formula  space group  case  method  remark  base-10 logarithm of the solid solubility of oxygen at 100 °C in atoms per matrix atom  base-10 logarithm of the solid solubility of oxygen at 400 °C in atoms per matrix atom  base-10 logarithm of the solid solubility of oxygen at 800 °C in atoms per matrix atom
TiAl  P4/mmm  interstitial O atom (O_i), under 1 bar of O2, if no compound forms  r2SCAN  not checked against measurements; run without spin, though r2SCAN would give the crystal moments; beyond the dilute limit, so only a formal value  44.5  22.5  12.5